Relaxed structures from a DFT study of K on Al's site in GaAlAs2 (P-4m2)

They can include metastable forms and reference structures, such as a clean host or a free molecule. Learned potentials proposed many of the starting structures, and made any amorphous part.

A periodic cell (Al11As24Ga12K, charge -1, atomic moments summing to 0.5 μB), relaxed in r2SCAN with forces of up to 0.11 eV/Å left:
48
Lattice="-4.0142 -8.0284 -5.6691 4.0142 -8.0284 5.6691 -8.0284 4.0142 5.6691" pbc="T T T"
Al -5.98 -6.021 -2.959
K -1.937 -5.996 -1.958
As -2.002 -12.098 -1.475
As -6.021 -8.01 -1.474
As -6.018 -4.031 -1.495
As -2.008 -8.676 -1.02
As -2 -3.326 -1.001
Ga -8.011 -3.966 -0.057
Ga -0.026 -15.998 -0.003
Ga -0.015 -12.119 -0.013
Ga -4.095 -8.104 0.048
Ga -4.101 -3.92 0.038
As -8.005 -6.012 1.342
As -0.006 -6.015 1.345
As -8.069 -2.008 1.347
As 0.06 -14.059 1.415
As 0.046 -10.118 1.449
As -4.008 -6.013 1.366
As -4.077 -10.101 1.461
As -4.055 -1.93 1.466
As 0.051 -1.926 1.475
Al -6.084 -10.074 2.839
Al -1.999 -10.041 2.795
Al -9.975 -6.075 2.777
Al -6.029 -6.041 2.788
Al -1.995 -6.016 2.777
Al -6.11 -1.976 2.757
Al -1.995 -1.993 2.81
As -6.056 -12.074 4.224
As -6.035 -8.037 4.199
As -1.995 -8.019 4.166
As 2.017 -7.982 4.187
As -6.048 -4.013 4.175
As -2.006 -4.011 4.186
As -6.061 0.016 4.206
Ga -3.991 -8.089 5.604
Ga 0.003 -8.016 5.61
Ga -4.029 -4.018 5.592
Ga 0 -4.027 5.623
Ga -4.023 0.009 5.594
Ga -7.96 -4.11 5.724
Ga -7.96 0.11 5.741
As -3.998 -6.035 6.993
As -0.015 -6.025 7.049
As -4.028 -2.009 7.013
Al -5.967 -5.971 8.427
Al -6.028 -2.007 8.437
Al -2.027 -6.012 8.453

A periodic cell (Al11As24Ga12K, charge +1, atomic moments summing to 1.6 μB), relaxed in r2SCAN with forces of up to 0.11 eV/Å left:
48
Lattice="-4.0142 -8.0284 -5.6691 4.0142 -8.0284 5.6691 -8.0284 4.0142 5.6691" pbc="T T T"
Al -5.981 -6.035 -2.904
Al -2.026 -10.166 -2.824
As -5.981 -4.037 -1.492
As -2.023 -12.13 -1.377
As -6.071 -7.989 -1.414
As -2.039 -3.913 -1.343
As -2.115 -8.615 -0.942
Ga -7.998 -4.052 -0.13
Ga -0.005 -16.021 0.03
Ga -8.069 -7.975 0.016
Ga -4.034 -3.992 0.008
Ga -0.016 -3.97 -0.005
Ga -0.015 -12.08 0.05
Ga 0.029 -8.068 0.123
Ga -4.197 -8.034 0.14
As -7.38 -1.913 0.905
As 0.001 -5.984 1.406
As -8.05 -5.948 1.445
As -3.909 -1.96 1.405
As 0.013 -1.972 1.447
As 0.05 -14.044 1.459
As -4.08 -10.078 1.5
As 0.018 -10.085 1.484
As -4.042 -5.982 1.451
Al -2.022 -10.018 2.835
Al 1.997 -6.052 2.828
Al -1.993 -5.947 2.797
Al -5.869 -1.95 2.839
Al -6.078 -10.022 2.876
Al -6.046 -5.982 2.852
K -9.34 -2.518 2.911
Al -1.959 -1.981 2.875
As -6.068 -7.993 4.242
As -1.959 -7.957 4.157
As -6.079 -3.967 4.239
As -6.043 0.047 4.238
As -6.057 -12.033 4.25
As 2.025 -8.036 4.255
As -2.03 -3.986 4.256
Ga -3.999 -7.854 5.526
Ga 0.01 -7.992 5.639
Ga -4.048 -3.954 5.666
Ga -0.033 -4.014 5.688
As -4.021 -5.97 7.076
As -0.008 -6.017 7.091
As -4.038 -1.962 7.09
Al -6.003 -6.03 8.518
Al -2.012 -5.995 8.483

A periodic cell (Al23As48Ga24K, charge -2), relaxed in r2SCAN:
96
Lattice="8.0284 0 -11.3381 4.0142 12.0426 -5.6691 8.0284 4.0142 11.3381" pbc="T T T"
Al 10.097 10.034 -14.155
As 10.049 8.012 -12.752
As 10.049 12.04 -12.738
As 14.009 11.982 -12.689
Ga 8.038 7.991 -11.319
Ga 12.065 7.977 -11.333
Ga 8.051 12.034 -11.318
Ga 12.069 11.991 -11.307
As 7.94 1.998 -9.915
As 8.049 5.996 -9.894
As 12.008 5.994 -9.883
As 8.031 10.01 -9.913
As 12.072 9.966 -9.921
As 16.054 14.028 -9.945
Al 10.082 9.96 -8.563
Al 6.044 6.004 -8.487
Al 6.021 10.038 -8.493
Al 14.068 10.008 -8.495
Al 14.059 14.039 -8.526
Al 10.019 5.986 -8.402
As 10.099 11.945 -7.202
As 6.036 3.997 -7.072
As 6.032 8.026 -7.086
As 10.04 8.043 -7.085
As 14.056 8.003 -7.081
As 6.005 12.034 -7.064
As 14.073 12.033 -7.098
As 10.005 4.017 -7.046
Ga 8.1 11.972 -5.753
Ga 4.042 4 -5.651
Ga 8.067 4.029 -5.653
Ga 11.967 4.04 -5.666
Ga 4.022 8.044 -5.659
Ga 8.047 8.048 -5.664
Ga 12.04 8.018 -5.661
Ga 12.05 12.042 -5.693
Ga 16.083 12.033 -5.681
As 8.055 6.054 -4.261
As 12.04 10.041 -4.259
As 16.15 14.042 -4.258
As 4.038 1.997 -4.221
As 8.029 1.993 -4.248
As 4.015 6.027 -4.249
As 12.071 6.031 -4.218
As 4.059 10.039 -4.232
As 8.014 10.04 -4.221
As 16.065 10.031 -4.245
As 12.221 14.037 -4.235
Al 6.066 6.063 -2.897
Al 2.028 1.994 -2.814
Al 6.052 2 -2.809
Al 2.014 5.998 -2.818
Al 10.049 6.025 -2.833
Al 14.066 6.029 -2.818
Al 10.035 10.047 -2.835
Al 14.04 10.044 -2.85
Al 10.189 14.039 -2.848
Al 14.184 14.045 -2.821
Al 6.024 10.038 -2.739
As 14.045 3.988 -1.457
As 6.08 4.09 -1.521
As 1.986 3.998 -1.396
As 10.05 4.003 -1.431
As 6.028 7.983 -1.421
As 10.032 8.032 -1.419
As 14.039 8.053 -1.438
As 10.008 12.042 -1.407
As 14.069 12.033 -1.415
Ga 4.074 4.061 -0.076
Ga 8.036 3.994 -0.015
Ga 12.057 4.014 -0.014
Ga 16.002 4.054 0.03
Ga 8.024 8.012 0.009
Ga 12.041 8.015 -0.002
Ga 16 7.972 0.036
Ga 7.951 11.976 0.01
Ga 12.033 12.025 -0.01
As 5.059 1.998 0.691
As 8.011 5.999 1.423
As 12.003 6.01 1.428
As 12.064 10.021 1.43
As 12.045 14.033 1.418
As 8.067 9.992 1.466
K 2.69 1.951 2.345
Al 6.005 5.989 2.837
Al 10.011 6.002 2.837
Al 14.031 6.01 2.814
Al 10.014 14.033 2.803
Al 10.067 9.999 2.859
As 10.059 12.033 4.234
As 5.998 3.991 4.262
As 10.055 4.007 4.267
As 10.054 7.998 4.273
Ga 8.019 4.003 5.664
Ga 8.036 8.012 5.681
As 8.049 6.006 7.104

A periodic cell (Al23As48Ga24K), relaxed in r2SCAN:
96
Lattice="8.0284 0 -11.3381 4.0142 12.0426 -5.6691 8.0284 4.0142 11.3381" pbc="T T T"
Al 10.054 10.031 -14.168
As 10.031 8.027 -12.759
As 10.032 12.053 -12.777
Ga 8.028 0.076 -11.315
Ga 8.034 3.939 -11.298
Ga 12.03 8.016 -11.333
Ga 11.964 11.96 -11.275
As 12.067 5.992 -9.952
As 8.103 2.002 -9.866
As 8.021 6.02 -9.946
As 8.019 10.04 -9.917
As 16.04 14.048 -9.949
As 12.01 9.973 -9.834
Al 10.045 6.164 -8.614
Al 6.041 6.033 -8.5
Al 14.054 10.03 -8.466
Al 6.015 10.058 -8.496
Al 9.991 10.073 -8.47
K 10.036 2.027 -7.501
As 6.023 4.009 -7.112
As 6.018 8.039 -7.095
As 14.066 8.02 -7.066
As 10.034 8.08 -7.053
As 6.028 12.048 -7.076
As 10.043 12.07 -7.087
As 14.061 12.051 -7.083
As 10.044 4.724 -6.703
Ga 4.039 4.001 -5.654
Ga 8.01 8.052 -5.659
Ga 16.069 12.045 -5.657
Ga 12.045 12.057 -5.67
Ga 7.952 4.12 -5.605
Ga 12.126 4.115 -5.591
Ga 12.061 8.051 -5.649
Ga 8.042 12.139 -5.647
As 8.061 2.014 -4.287
As 4.003 10.047 -4.278
As 8.056 10.07 -4.274
As 4.026 1.998 -4.24
As 4.001 6.02 -4.248
As 7.989 6.094 -4.161
As 12.089 6.095 -4.152
As 16.057 10.04 -4.235
As 12.04 10.056 -4.242
As 12.069 14.05 -4.239
As 16.075 14.053 -4.242
Al 6.044 2.004 -2.856
Al 6.027 9.898 -2.936
Al 2.021 2.007 -2.816
Al 10.042 2.011 -2.831
Al 2.005 6.004 -2.818
Al 5.973 5.989 -2.799
Al 10.037 6.033 -2.798
Al 14.103 6.046 -2.771
Al 10.033 10.034 -2.826
Al 14.047 10.042 -2.831
Al 14.068 14.056 -2.833
As 2.013 4.008 -1.403
As 6.031 3.988 -1.427
As 10.043 4.012 -1.415
As 14.055 4.005 -1.424
As 6.019 7.976 -1.391
As 10.047 8.041 -1.394
As 14.067 8.061 -1.399
As 10.039 12.053 -1.434
As 14.046 12.051 -1.427
As 6.018 11.37 -1.047
Ga 4.035 3.916 0.017
Ga 8.028 3.999 -0.002
Ga 12.058 4.019 0.003
Ga 8.04 8.009 0.021
Ga 12.064 8.026 0.019
Ga 12.041 12.042 -0.001
Ga 16.046 12.048 -0.005
Ga 8.104 11.947 0.069
As 8.02 6.003 1.43
As 12.023 6.019 1.432
As 12.057 10.041 1.433
As 12.036 14.047 1.422
As 3.944 2.007 1.483
As 8.074 9.97 1.514
Al 5.987 2.008 2.757
Al 6.012 6.026 2.84
Al 10.028 6.016 2.839
Al 14.092 6.021 2.752
Al 10.027 14.056 2.822
Al 10.091 10.007 2.892
As 6.023 4.007 4.233
As 10.034 12.048 4.241
As 10.034 4.015 4.252
As 10.056 8 4.28
Ga 8.024 4.013 5.67
Ga 12.044 4.016 5.664
Ga 8.047 8.026 5.697
Ga 12.037 12.047 5.665
As 8.043 6.014 7.102

A periodic cell (Al23As48Ga24K, charge -1, atomic moments summing to 0.5 μB), relaxed in r2SCAN:
96
Lattice="8.0284 0 -11.3381 4.0142 12.0426 -5.6691 8.0284 4.0142 11.3381" pbc="T T T"
Al 10.082 10.031 -14.155
As 10.042 8.014 -12.757
As 10.025 12.05 -12.76
As 13.98 11.552 -12.377
Ga 8.034 7.995 -11.323
Ga 12.055 8 -11.339
Ga 8.031 12.027 -11.332
Ga 11.945 12.013 -11.235
As 8.039 2.016 -9.888
As 8.044 5.999 -9.905
As 12.02 6.022 -9.887
As 8.023 10.012 -9.913
As 12.024 9.964 -9.877
As 16.052 14.051 -9.933
Al 6.041 6.006 -8.498
Al 10.035 9.942 -8.514
Al 14.06 10.011 -8.5
Al 14.055 14.038 -8.517
Al 10.018 5.965 -8.428
As 10.113 11.967 -7.179
As 10.035 3.946 -7.13
As 6.039 3.998 -7.088
As 6.024 8.027 -7.092
As 10.023 8.005 -7.064
As 14.053 8.008 -7.082
As 6.002 12.042 -7.08
As 14.076 12.03 -7.101
Ga 8.098 11.985 -5.796
Ga 4.051 3.993 -5.657
Ga 8.097 4.037 -5.713
Ga 11.965 4.044 -5.696
Ga 4.022 8.034 -5.663
Ga 8.024 8.037 -5.659
Ga 12.039 8.012 -5.661
Ga 12.071 12.022 -5.684
Ga 16.083 12.034 -5.678
As 8.032 2.032 -4.252
As 4.018 6.014 -4.252
As 8.052 6.03 -4.266
As 12.043 10.03 -4.253
As 16.061 10.031 -4.253
As 12.19 14.032 -4.261
As 16.129 14.044 -4.257
As 4.033 1.987 -4.235
As 12.066 6.02 -4.229
As 4.036 10.044 -4.25
As 8.015 10.062 -4.234
Al 6.059 5.99 -2.893
Al 2.027 2 -2.828
Al 6.044 1.989 -2.837
Al 2.01 6.008 -2.835
Al 10.047 6.026 -2.842
Al 14.062 6.018 -2.824
Al 6.004 9.927 -2.793
Al 10.034 10.04 -2.839
Al 14.047 10.032 -2.844
Al 14.154 14.037 -2.825
Al 10.2 14.064 -2.846
As 6.071 4.026 -1.481
As 1.973 4.009 -1.419
As 10.053 4.009 -1.437
As 14.051 3.989 -1.448
As 6.034 7.916 -1.42
As 10.034 8.031 -1.424
As 14.045 8.037 -1.437
As 10.002 12.048 -1.425
As 14.06 12.029 -1.419
Ga 4.027 4.126 -0.092
Ga 8.053 4.004 -0.013
Ga 12.058 4.015 -0.012
Ga 16.009 4.082 0.035
Ga 8.034 8.005 0.005
Ga 12.045 8.015 -0.007
Ga 16.01 7.974 0.037
Ga 12.033 12.032 -0.009
Ga 8.028 11.976 0.095
As 4.751 2.054 0.877
As 8.03 5.999 1.425
As 12.026 6.012 1.422
As 12.06 10.023 1.42
As 12.039 14.038 1.415
As 8.089 9.965 1.494
K 2.669 1.442 2.689
Al 6.02 6.003 2.829
Al 10.034 6 2.836
Al 14.072 6.024 2.786
Al 10.021 14.034 2.814
Al 14.043 14.051 2.838
Al 10.089 9.985 2.88
As 10.057 12.029 4.238
As 6.005 4.008 4.252
As 10.04 4 4.257
As 10.063 7.984 4.281
Ga 8.018 4.007 5.663
Ga 8.036 8.013 5.676
As 8.043 6.008 7.099

A periodic cell (Al23As48Ga24K, charge +1, atomic moments summing to 1.6 μB), relaxed in r2SCAN:
96
Lattice="8.0284 0 -11.3381 4.0142 12.0426 -5.6691 8.0284 4.0142 11.3381" pbc="T T T"
Al 10.053 10.029 -14.17
As 10.024 8.023 -12.763
As 10.009 12.051 -12.782
As 14.005 11.515 -12.413
Ga 12.025 8.019 -11.352
Ga 8.012 0.064 -11.305
Ga 8.018 3.949 -11.293
Ga 11.922 12.005 -11.273
As 8.122 2.002 -9.855
As 8.01 6.014 -9.937
As 12.038 6.015 -9.924
As 8.01 10.03 -9.931
As 12.02 9.982 -9.881
As 16.041 14.048 -9.924
Al 6.076 2.007 -8.561
Al 10.01 6.144 -8.56
Al 6.024 6.031 -8.502
Al 10.007 10.033 -8.521
Al 14.045 10.027 -8.489
K 10.645 2.009 -8.048
As 5.998 4.008 -7.113
As 6.015 8.034 -7.091
As 14.047 8.02 -7.087
As 10.034 8.085 -7.067
As 5.985 12.039 -7.111
As 10.078 12.032 -7.141
As 14.059 12.045 -7.101
As 9.992 4.546 -6.741
Ga 8.029 11.961 -5.787
Ga 8.015 8.041 -5.676
Ga 12.051 8.055 -5.661
Ga 12.058 12.037 -5.682
Ga 16.061 12.043 -5.668
Ga 7.909 4.053 -5.601
Ga 12.101 4.084 -5.574
As 4.014 2.001 -4.259
As 8.03 2.008 -4.252
As 3.996 6.024 -4.264
As 4.002 10.043 -4.274
As 8.03 10.046 -4.253
As 16.048 10.037 -4.254
As 12.13 14.053 -4.277
As 16.089 14.054 -4.257
As 8.007 6.075 -4.207
As 12.077 6.09 -4.183
As 12.045 10.053 -4.24
Al 6.013 2.008 -2.855
Al 5.992 6.022 -2.852
Al 6 9.918 -2.894
Al 2.014 2.005 -2.845
Al 10.03 2.015 -2.828
Al 10.036 6.036 -2.82
Al 14.087 6.041 -2.79
Al 10.034 10.029 -2.841
Al 14.054 10.041 -2.831
Al 18.051 10.035 -2.845
Al 10.162 14.053 -2.843
Al 14.105 14.053 -2.831
As 6.066 4.025 -1.468
As 1.971 4.015 -1.438
As 10.048 4.024 -1.425
As 14.055 4.009 -1.426
As 6.018 7.975 -1.403
As 10.037 8.037 -1.412
As 14.061 8.051 -1.406
As 10.019 12.043 -1.436
As 14.035 12.048 -1.427
Ga 4.013 4.095 -0.114
Ga 8.046 4.031 -0.008
Ga 12.059 4.026 0.001
Ga 8.035 8.012 0.005
Ga 12.053 8.021 0.006
Ga 12.035 12.041 0.001
Ga 16.039 12.036 -0.011
Ga 8.087 11.973 0.09
As 4.485 2.006 1.024
As 8.032 6.017 1.43
As 12.045 6.021 1.428
As 12.05 10.033 1.417
As 12.031 14.05 1.409
As 8.059 9.971 1.489
Al 6.017 6.028 2.824
Al 10.043 6.018 2.837
Al 14.035 14.047 2.823
Al 10.035 14.053 2.829
Al 10.076 10.018 2.869
As 6.003 4.021 4.236
As 10.024 4.014 4.244
As 10.025 12.047 4.238
As 10.031 8.013 4.261
Ga 8.022 4.016 5.669
Ga 12.027 4.009 5.66
Ga 8.024 8.026 5.675
Ga 12.038 8.023 5.666
Ga 12.028 12.048 5.656
As 8.029 6.019 7.091

A periodic cell (Al23As48Ga24K, charge -2), relaxed in r2SCAN:
96
Lattice="8.0284 0 -11.3381 4.0142 12.0426 -5.6691 8.0284 4.0142 11.3381" pbc="T T T"
Al 10.026 5.999 -14.152
Al 10.061 10.039 -14.167
As 10.036 8.024 -12.752
As 14.06 11.999 -12.766
As 10.063 12.051 -12.766
Ga 12.114 11.976 -11.37
Ga 8.008 3.957 -11.303
Ga 8.036 8.018 -11.321
Ga 12.026 8.016 -11.295
As 7.966 1.959 -9.971
As 8.052 6.01 -9.896
As 12.023 5.977 -9.912
As 12.038 10.023 -9.888
As 8.024 10.055 -9.922
As 16.049 14.023 -9.942
Al 6.04 6.016 -8.491
Al 10.043 6.176 -8.459
Al 6.022 10.043 -8.497
Al 14.053 10.027 -8.492
Al 10.038 10.147 -8.517
K 10.045 2.721 -8.057
As 6.027 3.985 -7.112
As 6.026 8.03 -7.083
As 14.038 8.024 -7.073
As 10.03 8.204 -7.086
As 6.024 12.037 -7.081
As 14.06 12.049 -7.093
As 10.061 12.111 -7.106
As 10.044 5.046 -6.336
Ga 4.039 0.005 -5.689
Ga 4.034 4.007 -5.67
Ga 4.022 8.04 -5.65
Ga 16.065 12.045 -5.667
Ga 8.067 12.066 -5.68
Ga 12.051 12.077 -5.674
Ga 7.968 4.08 -5.583
Ga 12.11 4.08 -5.567
Ga 12.029 8.049 -5.641
Ga 8.035 8.053 -5.644
As 8.04 1.986 -4.283
As 16.089 14.063 -4.253
As 4.036 2.008 -4.246
As 3.991 6.023 -4.242
As 4.036 10.043 -4.235
As 16.05 10.04 -4.237
As 8.024 10.058 -4.238
As 12.035 10.077 -4.242
As 12.104 14.072 -4.236
As 7.932 6.1 -4.145
As 12.148 6.099 -4.127
Al 6.054 2.044 -2.852
Al 10.034 2.01 -2.856
Al 10.035 6.042 -2.856
Al 10.047 14.033 -2.905
Al 2.034 2.003 -2.818
Al 5.956 6.079 -2.767
Al 6.03 10.044 -2.788
Al 10.024 10.053 -2.827
Al 14.035 10.069 -2.836
Al 14.095 14.063 -2.83
Al 14.124 6.074 -2.745
As 14.042 3.99 -1.452
As 2.008 4.003 -1.394
As 6.04 4.045 -1.445
As 10.035 4.024 -1.444
As 10.021 8.04 -1.416
As 5.99 8.052 -1.365
As 14.055 8.101 -1.396
As 10.022 12.056 -1.416
As 14.053 12.062 -1.405
Ga 4.062 3.923 -0.001
Ga 8.032 4.02 -0.011
Ga 12.043 4.027 -0.021
Ga 16.027 4.018 -0.01
Ga 8.015 8.03 0.021
Ga 12.03 8.037 0.001
Ga 7.97 11.98 -0.019
Ga 12.024 12.043 -0.003
As 4.085 1.962 1.375
As 7.997 6.018 1.436
As 11.989 6.027 1.419
As 12.053 10.043 1.436
As 12.043 14.055 1.422
As 8.051 10.018 1.465
Al 5.989 6.011 2.85
Al 10.003 6.026 2.836
Al 14.045 5.998 2.752
Al 10.014 14.036 2.807
Al 10.052 10.03 2.859
As 6.019 3.99 4.239
As 10.037 4.027 4.256
As 10.039 8.027 4.267
As 10.046 12.048 4.257
Ga 8.017 4.019 5.665
Ga 8.023 8.024 5.68
As 8.055 6.025 7.11

A periodic cell (Al11As24Ga12K, charge -2), relaxed in r2SCAN with forces of up to 0.16 eV/Å left:
48
Lattice="-4.0142 -8.0284 -5.6691 4.0142 -8.0284 5.6691 -8.0284 4.0142 5.6691" pbc="T T T"
Al -6.078 -6.041 -2.867
Al -2.002 -9.917 -2.787
As -2.08 -11.984 -1.537
As -5.936 -4.052 -1.497
As -5.984 -7.996 -1.389
As -2.002 -7.992 -1.369
As -1.984 -3.965 -1.368
Ga -0.107 -12.003 -0.093
Ga -7.929 -4.018 -0.082
Ga -4.007 -12.037 0.011
Ga -8.013 -7.976 0.01
Ga -3.947 -8.023 0.022
Ga -0.047 -8.039 0.001
Ga -3.946 -3.937 0.009
Ga -0.026 -3.908 -0.001
As -7.314 -1.968 0.978
As -0.505 -14.049 1.06
As 0.033 -5.963 1.349
As -0.016 -10.064 1.405
As -4.03 -10.036 1.449
As -8.011 -5.965 1.443
As -3.994 -5.978 1.414
As 0.071 -1.905 1.417
As -3.896 -1.951 1.485
K -9.923 -1.965 2.161
Al -6.026 -10.02 2.845
Al -2.002 -10.024 2.833
Al -5.988 -5.984 2.836
Al 1.984 -5.989 2.801
Al -1.947 -5.94 2.765
Al -1.901 -1.949 2.849
Al 1.941 -10.087 2.866
Al -5.908 -1.952 2.866
As 1.93 -8.032 4.123
As -1.943 -7.934 4.14
As -6.025 -12.022 4.248
As -6.03 -8.006 4.247
As -1.992 -3.974 4.239
As -6.027 -3.983 4.257
As -6.02 0.058 4.266
Ga -3.931 -7.965 5.586
Ga 3.92 -8.031 5.552
Ga 0.006 -8.007 5.674
Ga -4.016 -3.999 5.671
As -4.077 -6.014 7.093
As -0.091 -6.008 7.109
As -4.013 -1.976 7.084
Al -2.074 -5.994 8.494

A periodic cell (Al23As48Ga24K), relaxed in r2SCAN with forces of up to 0.15 eV/Å left:
96
Lattice="8.0284 0 -11.3381 4.0142 12.0426 -5.6691 8.0284 4.0142 11.3381" pbc="T T T"
Al 10.041 10.033 -14.161
As 10.061 8.011 -12.762
As 14.1 12.155 -12.785
As 10.089 12.033 -12.748
Ga 12.171 12.012 -11.356
Ga 8.059 7.987 -11.342
Ga 12.051 8.028 -11.303
Ga 8.059 12.032 -11.348
As 8.056 5.95 -9.901
As 12.026 6.008 -9.911
As 8.062 10.011 -9.936
As 12.048 10.041 -9.894
As 16.107 14.079 -9.854
K 9.204 2.532 -8.755
Al 6.04 5.995 -8.504
Al 6.073 10.001 -8.519
Al 14.056 10.046 -8.488
Al 10.054 10.078 -8.501
Al 10.071 6.085 -8.44
As 6.096 3.952 -7.139
As 6.052 8.007 -7.087
As 14.047 8.049 -7.066
As 10.028 8.109 -7.067
As 6.153 12.018 -7.135
As 10.063 12.083 -7.118
As 14.07 12.064 -7.083
As 10.149 4.344 -6.789
Ga 4.06 3.972 -5.693
Ga 12.041 8.074 -5.652
Ga 4.251 11.792 -5.688
Ga 12.047 12.108 -5.69
Ga 16.069 12.076 -5.658
Ga 8.079 4.054 -5.604
Ga 12.159 4.066 -5.553
Ga 4.06 7.977 -5.649
Ga 8.041 8.07 -5.635
Ga 8.126 12.122 -5.611
As 8.057 2 -4.256
As 12.01 10.114 -4.27
As 4.046 1.994 -4.25
As 4.037 5.973 -4.247
As 8.001 6.079 -4.205
As 12.066 6.102 -4.182
As 4.073 9.941 -4.168
As 8.022 10.079 -4.227
As 16.057 10.078 -4.23
As 12.054 14.085 -4.224
As 16.063 14.08 -4.228
Al 14.006 10.17 -2.887
Al 2.027 2.013 -2.844
Al 6.059 2.039 -2.842
Al 10.049 2.026 -2.829
Al 2.02 6.001 -2.833
Al 6.018 6.05 -2.794
Al 10.029 6.05 -2.822
Al 14.063 6.139 -2.821
Al 10.022 10.079 -2.828
Al 14.053 14.091 -2.815
Al 6.082 10.098 -2.713
As 13.937 8.184 -1.499
As 2.038 3.996 -1.404
As 6.022 4.036 -1.425
As 10.005 4.035 -1.425
As 6.015 8.044 -1.386
As 9.995 8.067 -1.42
As 10.03 12.08 -1.404
As 14.047 12.1 -1.382
As 14.043 4.185 -1.3
Ga 15.964 8.074 -0.191
Ga 8.007 4.034 0.015
Ga 11.955 4.048 0.039
Ga 8.009 8.052 0.034
Ga 11.977 8.09 -0.002
Ga 8.003 12.042 0
Ga 12.017 12.076 0.015
Ga 4.071 3.929 0.064
As 15.267 5.796 0.693
As 7.963 6.043 1.443
As 11.854 6.075 1.421
As 12.048 10.074 1.447
As 3.963 2 1.499
As 8.043 10.061 1.461
As 12.064 14.092 1.459
Al 5.988 2.022 2.802
Al 13.851 5.934 2.774
Al 5.975 6.032 2.865
Al 9.917 6.065 2.885
Al 10.041 10.07 2.859
Al 10.081 14.075 2.881
As 6.044 4.019 4.265
As 10.041 4.049 4.273
As 10.035 8.073 4.286
As 10.071 12.084 4.291
Ga 8.033 4.04 5.685
Ga 8.019 8.063 5.697
As 8.038 6.052 7.115

A periodic cell (Al11As24Ga12K), relaxed in r2SCAN with forces of up to 0.11 eV/Å left:
48
Lattice="-4.0142 -8.0284 -5.6691 4.0142 -8.0284 5.6691 -8.0284 4.0142 5.6691" pbc="T T T"
Al -5.923 -6.038 -2.978
Al -2.021 -10.132 -2.827
As -5.922 -4.055 -1.559
As -6.046 -7.988 -1.459
As -1.971 -4.113 -1.48
As -2.022 -12.121 -1.419
As -2.092 -8.568 -0.965
Ga -7.945 -4.009 -0.204
Ga -3.932 -3.962 -0.085
Ga -0.03 -15.987 -0.004
Ga -0.032 -12.099 0.024
Ga -8.055 -7.949 -0.035
Ga -0.05 -3.922 -0.047
Ga -4.165 -7.988 0.096
Ga 0.03 -8.043 0.102
As -7.337 -1.878 0.839
As 0.129 -14.063 1.414
As 0.01 -5.96 1.379
As -8.047 -5.919 1.397
As -4.031 -5.942 1.414
As -3.898 -1.964 1.367
As 0.027 -1.963 1.424
As -4.068 -10.053 1.457
As 0.039 -10.09 1.453
K -9.244 -2.722 2.741
Al -6.069 -10.009 2.843
Al -2.005 -10.016 2.799
Al -6.04 -5.951 2.805
Al -1.988 -5.949 2.765
Al -1.944 -1.979 2.84
Al -5.869 -1.908 2.788
Al 2.032 -10.106 2.888
As -6.043 -12.025 4.209
As -6.081 -7.964 4.195
As -1.977 -7.959 4.153
As 2.013 -8.048 4.196
As -2.03 -3.985 4.23
As -6.075 -3.937 4.205
As -6.04 0.067 4.212
Ga -4.039 -7.835 5.53
Ga 0.018 -7.983 5.616
Ga -4.05 -3.942 5.645
Ga -0.028 -4.004 5.656
As 0.014 -6.008 7.058
As -4.033 -5.949 7.067
As -4.029 -1.935 7.052
Al -1.996 -5.98 8.445
Al -6.03 -2.038 8.465

A periodic cell (Al11As24Ga12K, charge -1, atomic moments summing to 0.5 μB), relaxed in r2SCAN with forces of up to 0.13 eV/Å left:
48
Lattice="-4.0142 -8.0284 -5.6691 4.0142 -8.0284 5.6691 -8.0284 4.0142 5.6691" pbc="T T T"
Al -5.998 -6.102 -2.945
As -6.001 -4.102 -1.532
As -2.019 -11.961 -1.434
As -6.025 -8.028 -1.41
As -1.987 -7.918 -1.4
As -2.068 -3.171 -0.754
Ga -7.983 -4.138 -0.106
Ga -0.049 -12.149 0.02
Ga -3.966 -8.08 -0.018
Ga -0.042 -8.091 0.006
Ga -4.168 -4.037 0.092
Ga 0.077 -3.931 0.147
As -7.796 -2.163 1.203
As -0.006 -14.121 1.396
As -4.029 -10.068 1.435
As 0.005 -10.098 1.439
As -8.025 -6.07 1.412
As -4.019 -6.07 1.437
As 0.011 -6.023 1.405
As -3.99 -1.967 1.468
As 0.089 -1.92 1.532
Al -6.035 -10.081 2.838
Al -2.006 -10.061 2.826
Al -6.03 -6.079 2.84
Al -1.987 -6.006 2.811
Al -6.037 -2.054 2.812
Al 1.973 -9.846 2.855
Al -9.963 -5.885 2.929
Al -1.966 -2.001 2.868
K -9.758 -1.167 3
As -6.046 -12.101 4.225
As -1.989 -8.019 4.187
As 1.994 -7.869 4.239
As -6.043 -4.061 4.239
As -6.065 -0.035 4.237
As -6.042 -8.084 4.252
As -2.024 -4.032 4.254
Ga -3.976 -8.152 5.614
Ga -0.02 -8.011 5.66
Ga 3.994 -8.015 5.667
Ga -4.051 -4.08 5.671
Ga -0.005 -4.029 5.667
Ga -4.026 -0.048 5.662
As -4.061 -6.119 7.087
As -0.05 -6.034 7.09
As -4.024 -2.054 7.08
Al -2.055 -6.058 8.491
Al -6.026 -1.889 8.488
